{"compound": "monoclinic RaBiO3", "space_group": "C2/m", "method": "r2SCAN meta-GGA", "Bi 6s PDOS per atom integrated over occupied states": 1.4, "mean energy of the filled bismuth 6s states measured from the valence band edge [eV]": -9.01, "Bi 6p PDOS per atom integrated over occupied states": 1.2, "mean energy of the filled bismuth 6p states measured from the valence band edge [eV]": -4.82, "O 2p PDOS per atom integrated over occupied states": 5.1, "mean energy of the filled oxygen 2p states measured from the valence band edge [eV]": -2.86}
{"compound": "tetragonal YRhSbO", "space_group": "P4/nmm", "method": "r2SCAN meta-GGA", "Y 4d PDOS per atom integrated over occupied states": 1.4, "centre of gravity of the occupied Y 4d states with respect to the Fermi energy [eV]": -5.13, "Rh 4d PDOS per atom integrated over occupied states": 8.4, "centre of gravity of the occupied Rh 4d states with respect to the Fermi energy [eV]": -3.25, "Sb 5s PDOS per atom integrated over occupied states": 1.6, "centre of gravity of the occupied Sb 5s states with respect to the Fermi energy [eV]": -10.59}
{"compound": "triclinic C20H34N4O18U2", "space_group": "P-1", "method": "r2SCAN+rVV10", "U 5f PDOS per atom integrated over occupied states": 2.5, "mean energy of the filled uranium 5f states measured from the valence band edge [eV]": -2.72, "C 2p PDOS per atom integrated over occupied states": 2.6, "mean energy of the filled carbon 2p states measured from the valence band edge [eV]": -5.69, "O 2p PDOS per atom integrated over occupied states": 4.6, "mean energy of the filled oxygen 2p states measured from the valence band edge [eV]": -3.84}
{"compound": "VCrC", "space_group": "P3m1", "method": "r2SCAN meta-GGA", "V 3d PDOS per atom integrated over occupied states": 3.8, "centre of gravity of the occupied V 3d states with respect to the Fermi energy [eV]": -2.60, "Cr 3d PDOS per atom integrated over occupied states": 5.1, "centre of gravity of the occupied Cr 3d states with respect to the Fermi energy [eV]": -2.54, "C 2p PDOS per atom integrated over occupied states": 3.2, "centre of gravity of the occupied C 2p states with respect to the Fermi energy [eV]": -4.96}
{"compound": "monoclinic ordered Cd0.5Zn0.5S", "space_group": "Cm", "method": "r2SCAN meta-GGA", "Cd 4d PDOS per atom integrated over occupied states": 10, "mean energy of the filled cadmium 4d states measured from the valence band edge [eV]": -7.69, "Zn 3d PDOS per atom integrated over occupied states": 10, "mean energy of the filled zinc 3d states measured from the valence band edge [eV]": -6.05, "S 3p PDOS per atom integrated over occupied states": 5.2, "mean energy of the filled sulfur 3p states measured from the valence band edge [eV]": -2.30}
{"compound": "orthorhombic Sr4AlTaO8", "space_group": "Cmmm", "method": "r2SCAN meta-GGA", "Al 3p PDOS per atom integrated over occupied states": 0.6, "mean energy of the filled aluminum 3p states measured from the valence band edge [eV]": -3.78, "Ta 5d PDOS per atom integrated over occupied states": 2.4, "mean energy of the filled tantalum 5d states measured from the valence band edge [eV]": -4.09, "O 2p PDOS per atom integrated over occupied states": 5.2, "mean energy of the filled oxygen 2p states measured from the valence band edge [eV]": -2.14}
{"compound": "Li4GaAl3O8", "space_group": "R-3m", "method": "r2SCAN meta-GGA", "O 2p PDOS per atom integrated over occupied states": 5.2, "mean energy of the filled oxygen 2p states measured from the valence band edge [eV]": -2.16}
{"compound": "tetragonal La2CuBi4", "space_group": "P-4m2", "method": "r2SCAN+rVV10", "La 5d PDOS per atom integrated over occupied states": 2.2, "La 4f PDOS per atom integrated over occupied states": 0.2, "centre of gravity of the occupied La 4f states with respect to the Fermi energy [eV]": -1.23, "Cu 3d PDOS per atom integrated over occupied states": 9.7, "centre of gravity of the occupied Cu 3d states with respect to the Fermi energy [eV]": -3.14, "Bi 6s PDOS per atom integrated over occupied states": 1.7}
{"compound": "orthorhombic YNiGa3", "space_group": "Pnma", "method": "r2SCAN meta-GGA", "Y 4d PDOS per atom integrated over occupied states": 2.2, "centre of gravity of the occupied Y 4d states with respect to the Fermi energy [eV]": -2.35, "Ni 3d PDOS per atom integrated over occupied states": 8.9, "centre of gravity of the occupied Ni 3d states with respect to the Fermi energy [eV]": -2.23, "Ga 4s PDOS per atom integrated over occupied states": 1.1, "centre of gravity of the occupied Ga 4s states with respect to the Fermi energy [eV]": -6.58}
{"compound": "orthorhombic HfTaAs", "space_group": "Pnma", "method": "r2SCAN meta-GGA", "As 4p PDOS per atom integrated over occupied states": 3.6, "centre of gravity of the occupied As 4p states with respect to the Fermi energy [eV]": -5.20}
{"compound": "hexagonal HfMn6GaGe5", "space_group": "P6mm", "method": "r2SCAN meta-GGA", "Hf 5d PDOS per atom integrated over occupied states": 3.2, "centre of gravity of the occupied Hf 5d states with respect to the Fermi energy [eV]": -2.68, "Mn 3d PDOS per atom integrated over occupied states": 5.9, "centre of gravity of the occupied Mn 3d states with respect to the Fermi energy [eV]": -2.07, "Ga 4s PDOS per atom integrated over occupied states": 1.2, "centre of gravity of the occupied Ga 4s states with respect to the Fermi energy [eV]": -6.37}
{"compound": "hexagonal Ca2PdCuSb2", "space_group": "P-6m2", "method": "r2SCAN meta-GGA", "Sb 5p PDOS per atom integrated over occupied states": 4.4, "centre of gravity of the occupied Sb 5p states with respect to the Fermi energy [eV]": -2.40}